Simulation summary

## Sn(SO4)2·2H2O (P21/c)
r2SCAN+rVV10 results
single-crystal elastic constant C44: 36.1 GPa
single-crystal elastic constant C55: 31.3 GPa
single-crystal elastic constant C66: 14.1 GPa
single-crystal elastic constant C15: 9.7 GPa
single-crystal elastic constant C25: -6.2 GPa
single-crystal elastic constant C35: 2.9 GPa

## In5Ga2 (P4/mbm, no. 127)
r2SCAN results
N_5s(E_F) of In in states/(eV·In atom): 0.10
N_5p(E_F) of In in states/(eV·In atom): 0.32
N_4s(E_F) of Ga in states/(eV·Ga atom): 0.13
N_4p(E_F) of Ga in states/(eV·Ga atom): 0.29